Computed values

When Li in an interstitial position in B20 ruthenium monosilicide is calculated with DD-RSH-CAM (remark: this charge state isn't settled), the nearest-neighbour Li–Si distance, charge state -1 is 2.04 Å.